SnH<sub>2</sub>(NiPr<sub>2</sub>)⁺ formation from gas-phase SnH<sub>3</sub>(NiPr<sub>2</sub>) (e⁻ + SnH<sub>3</sub>(NiPr<sub>2</sub>) → SnH<sub>2</sub>(NiPr<sub>2</sub>)⁺ + H + 2e⁻) / r2SCAN-D4//ωB97X-D3(BJ) (remark: not checked against measurements) / thermochemical onset at 0 K: 9.24 eV
MoOCl<sub>4</sub> adsorbed on the Mo(321) surface precovered with 10.8 × 10^14 H atoms/cm², A = 1.11 nm² / rev-vdW-DF2 (remark: it may split as it lands) / net Bader charge of the adsorbate: -1.92 e / work function change upon adsorption, ΔΦ: 0.36 eV / upper end of the adsorbate's harmonic vibrational spectrum: 580 1/cm
rhombohedral YOF, point defect Zn<sub>Y</sub> / DD-RSH-CAM (remark: the host's gap may be too wide; this method missed its lab check) / transition level (+/-) above E<sub>v</sub>: 2.81 eV / transition level (+/-) below E<sub>c</sub>: 5.71 eV
a-Al<sub>2</sub>O<sub>3</sub> with an OH site density of 7.2 sites/nm², reaction acetone → C3H5O* + H* (as an enolate), supercell area of 1.11 nm² / HSE06-D3(BJ)//r2SCAN+rVV10 (remark: r2SCAN+rVV10 missed its lab check on barriers; a lower path may exist; includes a surface proton's move; one patch of a glass that a learned potential made; other bonds change too; the slab has a lower form) / barrier height measured from the adsorbed state: 1.17 eV
gaseous ReO2⁻, triplet, anion of: rhenium dioxide / ωB97X-D3(BJ) / center–ligand internuclear distance R(Re–O): 1.726 Å / θ_O-Re-O: 135 degrees
amorphous MoO3 with 4.1 OH per nm² (a model of molybdenum's native oxide), reaction C2H5O* → C2H4 + OH* at a full inhibitor layer of ethanol (bound by EtOH + OH* → C2H5O* + H2O; 3.4 per nm²), 1.46 nm² cell / transition-state theory on rev-vdW-DF2//r2SCAN+rVV10 (remark: r2SCAN+rVV10 missed its lab check on layers' densities and losses; from a constrained structure, not a true saddle; one patch of a glass that a learned potential made; the loss may only thin the layer; with estimated vibrations) / log10 of the net rate per site in s⁻¹ at 150 °C, ignoring competing reactions: -2.9 / log10 of the net rate per site in s⁻¹ at 250 °C, ignoring competing reactions: 0.2 / log10 of the net rate per site in s⁻¹ at 350 °C, ignoring competing reactions: 2.3 / log10 of the net rate per site in s⁻¹ at 450 °C, ignoring competing reactions: 3.9
amorphous InZnO_x (In/Zn = 1/3), mean spectrum of 8 random O atoms, defect-free, melt-quenched sample 2, broadened by 1 eV, energy scale aligned to the experimental peak of ZnO / r2SCAN with a full core hole (remark: such values missed their lab check; a learned potential made the glass) / onset energy of the oxygen K-edge NEXAFS spectrum at the 0.25 Mb level: 531.71 eV / E<sub>centroid</sub> (O K-edge XAS, 528–548 eV): 538.51 eV / O K-edge XAS peak position (1st of 2 peaks): 534.5 eV / energy of the 2nd of 2 peaks in the O K-edge XANES: 537.6 eV
NbBr<sub>5</sub>* → NbBr<sub>4</sub>* + Br* on the Si-terminated NbSi<sub>2</sub>(10-12) surface / harmonic transition-state theory on rev-vdW-DF2 (remark: this method missed its lab check on barriers; it probably has a faster way to split) / log10 of the rate constant of the forward reaction in s⁻¹ at 200 °C: 11.3 / log10 of the rate constant of the forward reaction in s⁻¹ at 300 °C: 11.5 / log10 of the rate constant of the forward reaction in s⁻¹ at 400 °C: 11.7 / log10 of the site-normalized backward rate constant in s⁻¹ at unit coverages, 300 °C: 2.5 / log10 of the reactive uptake coefficient per gas-surface collision at T = 300 °C: 0.0